| Formula | Symmetry | Case | Functional | Result |
|---|---|---|---|---|
| InGaPAs | P-4m2 | 2/2 SL | GGA-PBEsol | elastic constant C33 103.2 GPa; elastic constant C44 46.31 GPa; Poisson's ratio (Hill average) 0.273; Vickers hardness (empirical estimate) 5.503 GPa; longitudinal speed of sound in a polycrystal 4.813 km/s; transverse speed of sound in a polycrystal 2.690 km/s |
| CuRuRhNiAl4 | Pmm2 | 1/1 SL | SCAN | density of states within about 0.4 eV of the Fermi level 0.407 states/eV per atom |